{"compound": "24R-SiC", "space_group": "R3m", "system": "+1.5% uniaxial strain along [0001]", "method": "DFT-LDA", "lattice parameter a [Å]": 3.063, "cell parameter along the c axis [Å]": 61.08, "ρ [g/cm3]": 3.219, "mean nearest-neighbor separation [Å]": 1.882, "minimum distance from Si to its nearest neighbors [Å]": 1.881, "maximum distance from Si to its first-shell neighbors [Å]": 1.907, "observed": "unstrained SiC (27R, R3m): a = 3.079, c = 67.996 Å; unstrained SiC (phase not stated): density 3.17 g/cm³ (293 K)"}
{"compound": "ordered Hf0.5Ti0.5O2", "space_group": "#119", "system": "P = 6 GPa", "method": "DFT (PBEsol)", "relative volume change [%]": -3.004}
{"compound": "NbTi5O12", "space_group": "#12", "system": "-2.4% equibiaxial strain in (001)", "method": "DFT (PBEsol)", "remark": "doubtful: the average over energy may be far from the value at the Fermi level itself, and can even change the other way", "density of electronic states g(E) within roughly 0.4 eV on either side of the Fermi level [states/eV per atom]": 0.275}
{"compound": "WVS3Se", "space_group": "#156", "system": "[11-20] axis strained uniaxially by +2%", "method": "PBE+D3(BJ)", "mean transverse strain ε_trans [%]": -0.378}
{"compound": "ordered Sn0.75Ge0.25S2", "system": "nanosheet", "method": "DFT (PBE)", "electron affinity [eV]": 5.80}
{"compound": "FeS", "space_group": "#119", "method": "PET-OMat-S (machine-learned potential)", "Γ-point frequency of the computational cell's topmost phonon branch [1/cm]": 373.4}
{"compound": "CuAu-ordered GaAlN2", "space_group": "P-4m2", "method": "RPBE", "volume per atom [Å³/atom]": 11.5}
{"compound": "orthorhombic CaTiO3", "space_group": "Pnma", "system": "+1% biaxial strain in the (001) plane", "method": "DFT (PBEsol)", "hole effective mass mh* harmonically averaged over directions [mₑ]": 1.596, "strain energy [meV atom⁻¹]": 2.264, "mean in-plane stress (negative in compression) [GPa]": 3.335}
{"compound": "ordered Sn0.625Si0.375", "space_group": "#156", "method": "PET-OMAD-S (machine-learned potential)", "GH [GPa]": 15.54, "polycrystalline Young's modulus (Hill) [GPa]": 42.31, "stiffness matrix element C11 [GPa]": 77.04, "stiffness matrix element C12 [GPa]": 37.55, "stiffness matrix element C13 [GPa]": 32.55, "stiffness matrix element C33 [GPa]": 98.49}
{"compound": "Mn3Sn", "space_group": "#194", "system": "AFM, alternating (0001) planes", "method": "DFT (PBE)", "magnetic moment per atom [μB/atom]": 0.00}
{"compound": "Cd6SSe5", "space_group": "Cm", "method": "Stillinger-Weber (force field)", "volume per atom [Å³/atom]": 27.2}
{"compound": "TaVS5", "space_group": "#12", "method": "LAK", "remark": "doubtful: the gap is so narrow that the bands may be crossed or inverted", "computed minimum direct band gap [eV]": 0.141}
{"compound": "Na6CSe", "space_group": "#187", "method": "DFT (PBE)", "remark": "doubtful: it includes the strain energy of another functional's geometry", "E_form [eV atom⁻¹]": 0.12}
{"compound": "CdCoCl4", "space_group": "#12", "system": "+2.4% equibiaxial strain in (100)", "method": "rev-vdW-DF2", "maximum distance from Co to its first-shell neighbors [Å]": 2.478, "εzz (z normal to the (100) plane) [%]": -2.043}
{"compound": "rock-salt SnAs", "space_group": "Fm-3m", "method": "MACE-MPA-0 (machine-learned potential)", "volume per atom [Å³/atom]": 23.9}
{"compound": "Ta2NbSi6", "space_group": "#21", "method": "PET-OMAD-S (machine-learned potential)", "E_form [eV atom⁻¹]": -0.61}